{"compound": "ordered LaPt2Ga0.5Al1.5", "space_group": "P-4m2", "method": "r2SCAN meta-GGA", "lattice parameter along the a axis [Å]": 4.342, "cell parameter along the c axis [Å]": 10.34}
{"compound": "Au4Ga3Sb3", "space_group": "P3m1", "system": "Zn_Au center (site 3 of 4), site fraction 1/12", "method": "r2SCAN meta-GGA", "lattice parameter along the a axis [Å]": 4.410, "cell parameter along the c axis [Å]": 13.09, "⟨d⟩ from the doped site to its 8 NNs [Å]": 2.742, "change in cell volume per atom [%]": -0.313}
{"compound": "Zr4NbZn5", "space_group": "P4/mmm", "method": "r2SCAN meta-GGA", "lattice parameter along the a axis [Å]": 3.373, "cell parameter along the c axis [Å]": 15.70}
{"compound": "Au5Ag6In3", "space_group": "P3m1", "system": "Sn_In center (site 3 of 3), 16.7% Sn doping", "method": "r2SCAN meta-GGA", "lattice parameter along the a axis [Å]": 3.035, "cell parameter along the c axis [Å]": 32.87, "⟨d⟩ from the doped site to its 12 NNs [Å]": 3.058, "change in cell volume per atom [%]": 0.692}
{"compound": "zinc-blende GaSb", "space_group": "F-43m", "system": "Ta substituting for Ga, 6.25% Ta", "method": "r2SCAN meta-GGA", "lattice parameter along the a axis [Å]": 6.152, "⟨d⟩ from the doped site to its 4 NNs [Å]": 2.725, "change in cell volume per atom [%]": 0.979}
{"compound": "ordered In0.6Al0.4P0.6As0.4", "space_group": "Imm2", "method": "HSE06 hybrid DFT", "lattice parameter along the a axis [Å]": 4.096, "b [Å]": 4.106, "cell parameter along the c axis [Å]": 29.06, "density ρ [g cm⁻³]": 4.357, "average nearest-neighbor distance ⟨dNN⟩ [Å]": 2.490, "minimum nearest-neighbour distance [Å]": 2.407}
{"compound": "Ti3Si5C8", "space_group": "R3m", "system": "Ge substituting for C (site 5 of 8), 3.12% Ge", "method": "DFT (PBEsol)", "lattice parameter along the a axis [Å]": 3.171, "cell parameter along the c axis [Å]": 63.33, "⟨d⟩ from the doped site to its 4 NNs [Å]": 2.241, "change in cell volume per atom [%]": 2.149}
{"compound": "WO3", "space_group": "P-421m", "system": "Co substituting for W, 1 in 8", "method": "r2SCAN meta-GGA", "lattice parameter along the a axis [Å]": 7.464, "cell parameter along the c axis [Å]": 3.935, "⟨d⟩ from the doped site to its 6 NNs [Å]": 1.821, "change in cell volume per atom [%]": -1.763}
{"compound": "Cr3Si-type Nb3Rh", "system": "Li_Nb center, site fraction 1/24", "method": "r2SCAN meta-GGA", "lattice parameter along the a axis [Å]": 5.133, "⟨d⟩ from the doped site to its 14 NNs [Å]": 2.968, "change in cell volume per atom [%]": -0.887}
{"compound": "Si7CGe6", "space_group": "R3", "system": "B substituting for Si (site 2 of 3), 1 in 14", "method": "r2SCAN meta-GGA", "lattice parameter along the a axis [Å]": 9.906, "cell parameter along the c axis [Å]": 9.238, "mean dopant–nearest-neighbour distance [Å]": 1.702, "change in cell volume per atom [%]": -2.847}
{"compound": "MnFe4Co2Ni", "space_group": "I4/mmm", "method": "r2SCAN meta-GGA", "lattice parameter along the a axis [Å]": 5.696, "cell parameter along the c axis [Å]": 5.722}
{"compound": "La5Pd2Al", "space_group": "Fmmm", "system": "Ge_Al center, site fraction 1/4", "method": "r2SCAN meta-GGA", "lattice parameter along the a axis [Å]": 11.59, "b [Å]": 11.58, "cell parameter along the c axis [Å]": 13.74, "⟨d⟩ from the doped site to its 10 NNs [Å]": 3.382, "change in cell volume per atom [%]": -0.652}
{"compound": "Pd2In3", "space_group": "P-3m1", "system": "Re substituting for Pd, 1 in 12", "method": "r2SCAN meta-GGA", "lattice parameter along the a axis [Å]": 4.574, "cell parameter along the c axis [Å]": 5.527, "⟨d⟩ from the doped site to its 11 NNs [Å]": 2.877, "change in cell volume per atom [%]": 0.376}
{"compound": "YZnRhGe2", "space_group": "I-4m2", "method": "r2SCAN meta-GGA", "lattice parameter along the a axis [Å]": 4.024, "cell parameter along the c axis [Å]": 10.81, "density ρ [g cm⁻³]": 7.634, "average nearest-neighbor distance ⟨dNN⟩ [Å]": 2.601, "minimum nearest-neighbour distance [Å]": 2.460}
{"compound": "HfZr2", "space_group": "P-62m", "system": "Ta_Zr center (next to 6 Hf and 6 Zr), site fraction 1/24", "method": "r2SCAN meta-GGA", "lattice parameter along the a axis [Å]": 5.575, "cell parameter along the c axis [Å]": 5.116, "⟨d⟩ from the doped site to its 12 NNs [Å]": 3.154, "change in cell volume per atom [%]": -0.754}
{"compound": "CaAu2In", "space_group": "P6_3/mmc", "system": "Zn_In center, site fraction 1/8", "method": "r2SCAN meta-GGA", "lattice parameter along the a axis [Å]": 4.711, "cell parameter along the c axis [Å]": 9.148, "⟨d⟩ from the doped site to its 6 NNs [Å]": 2.731, "change in cell volume per atom [%]": -1.032}